First-principles data

LuIn (P4/mmm) by r2SCAN => density of states within about 0.4 eV of the Fermi level 0.652 states/eV per atom, highest zone-centre vibration of the computed cell 149.0 cm⁻¹
HfInNb$_3$Pt (P1) by r2SCAN => density of states within about 0.4 eV of the Fermi level 0.780 states/eV per atom
PtRu$_3$ (Pm$\bar{3}$m) by LDA => density of states within about 0.4 eV of the Fermi level 0.991 states/eV per atom, energy of mixing from Pt and Ru in the Fm-3m structure -28.77 meV/atom
C$_6$Ge$_5$W (C222), 6 GPa by HSE06 => density of states within about 0.4 eV of the Fermi level 0.261 states/eV per atom
Ag$_2$Cu$_2$Li (Cmcm) by r2SCAN => density of states within about 0.4 eV of the Fermi level 0.260 states/eV per atom, highest zone-centre vibration of the computed cell 348.7 cm⁻¹
Hf$_3$Nb$_5$Ru$_4$ (I4/mmm), uniaxial strain ∥ [001]: -2% by HSE06 => density of states within about 0.4 eV of the Fermi level 0.456 states/eV per atom
RhPtO2 (R-3m) by mBEEF => density of states within about 0.4 eV of the Fermi level 0.141 states/eV per atom
AlCuV (P4/nmm) by PBEsol => density of states within about 0.4 eV of the Fermi level 0.578 states/eV per atom
In$_7$NSb$_6$ (R3m) by HSE06 => density of states within about 0.4 eV of the Fermi level 0.095 states/eV per atom
VW (P$\bar{3}$m1), superlattice with 3/3 periodicity by HSE06 => density of states within about 0.4 eV of the Fermi level 0.751 states/eV per atom
Br$_5$ClHfZr (Cm) by rVV10 => density of states within about 0.4 eV of the Fermi level 0.600 states/eV per atom, shear modulus (Hill average) 10.78 GPa, Young's modulus (Hill average) 27.06 GPa, highest zone-centre vibration of the computed cell 283.7 cm⁻¹, energy of mixing from Zr2Br5Cl and Hf2Br5Cl in the Amm2 structure -3.639 meV/atom, Poisson's ratio (Hill average) 0.255
Ag$_2$LaSi$_2$ (Fmmm) by r2SCAN+rVV10 => density of states within about 0.4 eV of the Fermi level 0.253 states/eV per atom
PbYZr (P4/nmm) by HSE12s => density of states within about 0.4 eV of the Fermi level 0.588 states/eV per atom
S$_5$Te$_3$TiW$_3$ (P3m1) by LDA => density of states within about 0.4 eV of the Fermi level 0.276 states/eV per atom
Al$_4$NiPt (P4/mmm) by r2SCAN => density of states within about 0.4 eV of the Fermi level 0.399 states/eV per atom, energy of mixing from PtAl2 and NiAl2 in the Fm-3m structure 5.596 meV/atom
Hf$_2$PtSe$_8$Sn (P3m1), lattice fixed to that of Hf$_2$SnPtS$_8$ by LDA => density of states within about 0.4 eV of the Fermi level 0.160 states/eV per atom